Simulation summary

HfO2 (space group P42/nmc), (100) surface, 5.3 Å film / DFT-PBEsol / ⟨d$_{NN}$⟩: 2.064 angstrom / film thickness measured between the outermost atomic centers: 3.693 angstrom / shortest interatomic distance: 2.026 angstrom
TaWO$_{4}$ (space group Cmmm) / DFT-PBE / length of lattice vector a: 7.064 angstrom / length of lattice vector b: 7.103 angstrom / c: 2.788 angstrom / crystallographic density D$_{x}$: 10.18 g/cm^3 / ⟨d$_{NN}$⟩: 2.010 angstrom / shortest interatomic distance: 1.990 angstrom
LiMnAs (space group P4/nmm), neutral antisite Li on the As sublattice, 24-atom host supercell, chemical potentials taken from the elemental phases / DFT-PBEsol / formation enthalpy: 3.19 eV
CaCdZn$_{4}$Ge$_{2}$ (space group R$\bar{3}$m), neutral Ge vacancy defect, 32-atom host supercell, chemical potentials taken from the elemental phases / DFT-PBE (remark: doubtful) / formation enthalpy: 0.64 eV
Tl$_{2}$O (space group R$\bar{3}$m), isolated sheet, 2-layer / PBE+D3(BJ) / VBM depth below vacuum: 4.68 eV
TaNbFe$_{4}$Al$_{2}$ (space group R$\bar{3}$m) / optB88-vdW (remark: doubtful: it includes the strain energy of another functional's geometry) / E$_{f}$: -0.42 eV atom⁻¹
wurtzite InN, (10$\bar{1}$0) surface plane, d$_{slab}$ = 12.2 Å / DFT-PBE / electron affinity χ: 4.79 eV; vs observed: InN (P63mc): electron affinity 5.8 eV (approximate value)
CdTe, slab cut parallel to the (10$\bar{1}$0) plane, roughly 12 Å in thickness, outermost Te sites occupied by Se / DFT-PBE / theoretical band gap: 1.08 eV